First-principles data

| Compound | Symmetry | Theory | Calculated band-gap energy [eV] |
|---|---|---|---|
| NaCu3O2 | Ibam, #72 | HSE06 | 2.31 |